Calculated properties

Crystal	Space group	Case	Method	Remark	Result
CuCo₂Ta₃	P4/mmm	-	GGA-PBEsol	-	electronic density of states near the Fermi level (within about 0.2 eV) 0.966 states/eV per atom; isotropic shear modulus μ (Hill approximation) 63.35 GPa; E_Hill 173.7 GPa; elastic stiffness constant C11 323.1 GPa; elastic stiffness constant C12 163.1 GPa; elastic stiffness constant C13 184.8 GPa
CuIrRuNb	Pmmm	+2.4% biaxial (001) strain at constant perpendicular cell length	WC	-	electronic density of states near the Fermi level (within about 0.2 eV) 0.959 states/eV per atom; mean carrier speed at the Fermi energy 2.784 10⁵ m/s
Pb₄SnCGe₄	I4̄m2	-	r²SCAN	-	electronic density of states near the Fermi level (within about 0.2 eV) 0.199 states/eV per atom
Ga₂Pu	P6/mmm	-	HISS	-	electronic density of states near the Fermi level (within about 0.2 eV) 0.394 states/eV per atom; spin polarisation near the Fermi level -39.68 %; maximum site-projected spin moment 4.954 μB
Al₄Co₂Mn	R3̄m	-	LDA+SOC	-	electronic density of states near the Fermi level (within about 0.2 eV) 0.469 states/eV per atom; maximum site-projected spin moment 2.455 μB; max. abs. orbital moment on a single atom 0.028 μB
Cu₆Pt	R3̄	-	GGA-PBEsol	-	electronic density of states near the Fermi level (within about 0.2 eV) 0.314 states/eV per atom; isotropic shear modulus μ (Hill approximation) 57.25 GPa; E_Hill 155.6 GPa; elastic stiffness constant C11 284.6 GPa; elastic stiffness constant C12 144.3 GPa; elastic stiffness constant C13 122.8 GPa
Ni₂CoSe₄	C2/m	ε_biax = +1% in the (010) plane	rSCAN	-	electronic density of states near the Fermi level (within about 0.2 eV) 0.584 states/eV per atom
B2 AlRh	Pm3̄m	ε_biax = +2% in the (110) plane	HSE	-	electronic density of states near the Fermi level (within about 0.2 eV) 0.188 states/eV per atom; mean carrier speed at the Fermi energy 7.716 10⁵ m/s
NiNbSi₃	Cmmm	-	r2SCAN+rVV10	-	electronic density of states near the Fermi level (within about 0.2 eV) 0.468 states/eV per atom
WO₂	Fm3̄m	-	LDA	doubtful	electronic density of states near the Fermi level (within about 0.2 eV) 1.444 states/eV per atom
CuCo₇	Fm3̄m	-	GGA-PBEsol	-	electronic density of states near the Fermi level (within about 0.2 eV) 1.151 states/eV per atom; spin polarisation near the Fermi level -74.00 %; isotropic shear modulus μ (Hill approximation) 109.6 GPa; E_Hill 285.2 GPa; elastic stiffness constant C11 322.0 GPa; elastic stiffness constant C12 197.1 GPa
NiAs-type NbS	P6₃/mmc	-	r²SCAN	-	electronic density of states near the Fermi level (within about 0.2 eV) 0.658 states/eV per atom; mean carrier speed at the Fermi energy 5.353 10⁵ m/s
Ag₄Sr₃Si₂	C2/m	-	SG4	-	electronic density of states near the Fermi level (within about 0.2 eV) 0.479 states/eV per atom
RhLaSi₂	Cmcm	-	GGA-PBEsol	-	electronic density of states near the Fermi level (within about 0.2 eV) 0.541 states/eV per atom
Ni₄Pt₄RuFe	P4mm	+1.5% biaxial (110) strain at constant perpendicular cell length	HSEsol	-	electronic density of states near the Fermi level (within about 0.2 eV) 0.423 states/eV per atom; spin polarisation near the Fermi level -20.45 %; maximum site-projected spin moment 3.431 μB
Pd₂Ni₅Mn	I4/mmm	-	GGA-PBEsol	-	electronic density of states near the Fermi level (within about 0.2 eV) 1.393 states/eV per atom; spin polarisation near the Fermi level -12.81 %; maximum site-projected spin moment 3.097 μB
GeSe₂	R3̄m	lattice fixed to that of HfSe₂	rev-vdW-DF2	-	electronic density of states near the Fermi level (within about 0.2 eV) 0.594 states/eV per atom; mean carrier speed at the Fermi energy 2.788 10⁵ m/s
In₂AlGa₃Cd₂	C2/m	-	HSE	-	electronic density of states near the Fermi level (within about 0.2 eV) 0.324 states/eV per atom
C15 Cr₂Zr	Fd3̄m	ε_biax = +3% in the (111) plane	GGA-PBEsol	-	electronic density of states near the Fermi level (within about 0.2 eV) 0.692 states/eV per atom; strain energy per atom 18.43 meV atom⁻¹; mean in-plane stress σ_∥ (positive = tensile) 6.780 GPa
SnHgSe	P2₁/m	lattice fixed to that of HgGeSe	LDA	-	electronic density of states near the Fermi level (within about 0.2 eV) 0.215 states/eV per atom
GaGe	F4̄3m	lattice fixed to that of SnGe	vdW-DF2	-	electronic density of states near the Fermi level (within about 0.2 eV) 0.901 states/eV per atom; mean carrier speed at the Fermi energy 5.059 10⁵ m/s; isotropic shear modulus μ (Hill approximation) 7.95 GPa; elastic stiffness constant C44 12.24 GPa; speed of sound (shear waves, polycrystal) 1.510 km s⁻¹; elastic Debye temperature θ_D 154.4 K
AgSe	I4/m	uniaxial strain ∥ [001]: +2.4%	GGA-PBEsol	-	electronic density of states near the Fermi level (within about 0.2 eV) 0.333 states/eV per atom; strain energy per atom 5.064 meV atom⁻¹; uniaxial stress σ (positive in tension) 2.730 GPa
Hf3Rh2PdAl3	P-62m	-3% biaxial strain in the (0001) plane	GGA-PBEsol	-	electronic density of states near the Fermi level (within about 0.2 eV) 0.498 states/eV per atom; mean in-plane stress σ_∥ (positive = tensile) -4.402 GPa
Ni₄SnS₄	I4̄2m	-	GGA-PBEsol	-	electronic density of states near the Fermi level (within about 0.2 eV) 0.751 states/eV per atom; elastic stiffness constant C11 141.6 GPa; elastic stiffness constant C12 79.43 GPa; elastic stiffness constant C13 88.49 GPa; elastic stiffness constant C33 186.7 GPa; elastic stiffness constant C44 -0.01 GPa
Ru3Ge	Fm-3m	on the lattice of Co3Ge	PBEsol+SOC	-	electronic density of states near the Fermi level (within about 0.2 eV) 1.306 states/eV per atom
HfRuGe	P-62m	-	r2SCAN+SOC	-	electronic density of states near the Fermi level (within about 0.2 eV) 0.378 states/eV per atom
Ag8Ga	I4/mmm	-	r²SCAN	-	electronic density of states near the Fermi level (within about 0.2 eV) 0.290 states/eV per atom
AlB2-type PuB₂	-	uniaxial strain ∥ [0001]: +2%	LDA	not the ground state	electronic density of states near the Fermi level (within about 0.2 eV) 1.823 states/eV per atom; mean carrier speed at the Fermi energy 1.464 10⁵ m/s; spin polarisation near the Fermi level 67.02 %; maximum site-projected spin moment 3.539 μB; strain energy per atom 4.688 meV atom⁻¹; uniaxial stress σ (positive in tension) 6.986 GPa
Al₂Zr₆PN	C2/m	-	GGA-PBEsol	-	electronic density of states near the Fermi level (within about 0.2 eV) 0.597 states/eV per atom
Pd₃RuGe₄	Pm	-	SOGGA11	-	electronic density of states near the Fermi level (within about 0.2 eV) 0.358 states/eV per atom
Zn₃Ru₂Y	P6/mmm	-	rev-vdW-DF2	-	electronic density of states near the Fermi level (within about 0.2 eV) 0.746 states/eV per atom
Pb3HgTe4	P4/mmm	-	HSE	doubtful: the average over energy may be far from the value at the Fermi level itself, and can even change the other way	electronic density of states near the Fermi level (within about 0.2 eV) 0.251 states/eV per atom